Simulation summary

HSE06 predicts that a (100) slab of NiBiO4 (I41md, #109) (10.0 Å film) (remark: doubtful: it includes the strain energy of another functional's geometry) has a surface energy of 0.73 J/m².
SCAN+rVV10 gives the (110) surface of AuInSn (F-43m) (7.0 Å film) (remark: doubtful: it includes the strain energy of another functional's geometry) a surface energy of 0.76 J/m².
LDA predicts that the (110) surface of Mg5ZnO6 (P-4m2) (11.9 Å film) (remark: doubtful: it includes the strain energy of another functional's geometry) has a surface energy of 1.21 J/m².
PET-OMAD-S (machine-learned potential) gives a (10-10) slab of MgCu2In (P63/mmc, #194) (11.3 Å film) a surface energy of 1.40 J/m².
r2SCAN+SOC predicts that a (100) slab of BaRhIrSn2 (P4/nmm, #129) (6.9 Å film) (remark: doubtful: it includes the strain energy of another functional's geometry) has a surface energy of 0.91 J/m².
PBEsol gives a (010) slab of Sc6BiSe3 (P21/m, #11) (5.8 Å film) a surface energy of 1.00 J/m².
SG4 gives a (10-11) slab of PdAu2 (R-3m, #166) (6.1 Å film) (remark: doubtful: it includes the strain energy of another functional's geometry) a surface energy of 1.56 J/m².
MACE-MPA-0 (machine-learned potential) gives a (11-20) slab of BaCeN2 (P63/mmc, #194) (7.3 Å film) a surface energy of 0.49 J/m².
HSE06 predicts that a (0001) slab of ScIr2Ga4 (R-3m, #166) (20.7 Å film) (remark: doubtful: it includes the strain energy of another functional's geometry) has a surface energy of 1.48 J/m².
optB86b-vdW predicts that the (110) surface of MgLaAgIn (F-43m) (7.7 Å film) (remark: doubtful: it includes the strain energy of another functional's geometry) has a surface energy of 0.95 J/m².
PET-OMat-S (machine-learned potential) gives a (001) slab of PtGeTe (P213, #198) (6.3 Å film) a surface energy of 0.60 J/m².
LDA predicts that the (101) surface of ZrTiPd (P4/mmm) (12.2 Å film) (remark: doubtful: it includes the strain energy of another functional's geometry) has a surface energy of 2.21 J/m².
LDA gives a (101) slab of Co5Ga4Al (P4/mmm, #123) (11.1 Å film) (remark: doubtful: it includes the strain energy of another functional's geometry) a surface energy of 3.05 J/m².
BLYP predicts that the (100) surface of Ca2Zn3 (Immm) (4.4 Å film) has a surface energy of 0.79 J/m².
TPSS gives the (100) surface of B2NP (P-4m2) (10.1 Å film) (remark: doubtful: it includes the strain energy of another functional's geometry) a surface energy of 1.09 J/m².
EAM (force field) gives a (10-10) slab of Zr2TiAl3 (P63/mmc, #194) (4.7 Å film) a surface energy of 1.19 J/m².
HSE12s gives the (110) surface of CaP3 (C2/m) (10.6 Å film) (remark: doubtful: it includes the strain energy of another functional's geometry) a surface energy of 0.98 J/m².
r2SCAN predicts that a (100) slab of D022 WNi3 (3.5 Å film) has a surface energy of 2.93 J/m².
HISS gives a (001) slab of Ba2AuSe (Cmcm, #63) (11.8 Å film) (remark: doubtful: it includes the strain energy of another functional's geometry) a surface energy of 0.56 J/m².
PET-OMAD-S (machine-learned potential) gives a (11-20) slab of KCaBiI6 (P312, #149) (15.8 Å film) a surface energy of 0.16 J/m².
rVV10 gives the (10-10) surface of BaO (P63/mmc) (15.6 Å film) (remark: doubtful: it includes the strain energy of another functional's geometry) a surface energy of 0.59 J/m².
SG4 predicts that the (110) surface of Ag3CuAl3 (I4mm) (10.5 Å film) (remark: doubtful: it includes the strain energy of another functional's geometry) has a surface energy of 1.13 J/m².
PET-OMAD-S (machine-learned potential) predicts that a (110) slab of Ir4PtAl5 (P4/mmm, #123) (4.1 Å film) has a surface energy of 1.95 J/m².
BLYP gives a (100) slab of YScTe (P4/nmm, #129) (12.6 Å film) (remark: doubtful: it includes the strain energy of another functional's geometry) a surface energy of 0.51 J/m².